Mg₃Cs₄F₁₀ in No. 64 by r2SCAN -> distance to the next valence band 0.00 eV
CaYPt in Pnma by r2SCAN -> elastic constant (C44) 20.3 GPa, elastic constant (C55) 17.1 GPa, elastic constant (C66) 16.2 GPa
Y4PNSe2 in P2/m by r2SCAN -> mean interband ε2 from 800 to 2500 nm 11
BiAu₂Na₄As in No. 38 by r²SCAN shifted to the HSE06 gap -> refractive index at 589 nm (along a) 3.09, refractive index at 589 nm (along b) 3.36, refractive index at 589 nm (along c) 5.25